Simulation summary

We ran r²SCAN on Cr substituting for Mn in MnCu2Ga (Fm-3m) (1 in 8) and found that its density of states within about 0.4 eV of the Fermi energy is 0.326 states/eV per atom, its spin polarization near E_F is -7.94 %, its net spin magnetic moment per cell is 30.65 μ_B and its maximum local spin moment is 3.929 μ_B.